First-principles data

When a Ga atom (bonded to 4 O; 3.59 Å from the defect) at interstitial H (charge -1; as H on metal; nearest metals In at 2.0 Å, In at 2.0 Å, Zn at 2.4 Å, Zn at 2.9 Å and In at 3.1 Å) in a-InGaZnO<sub>4</sub> (low density, 5.53 g/cc) is calculated with LAK on r²SCAN geometries (remark: such values missed their lab check; a learned potential made the glass; usually not the lowest form at this charge), the quadrupole coupling C_Q of ⁷¹Ga is 12.2 MHz.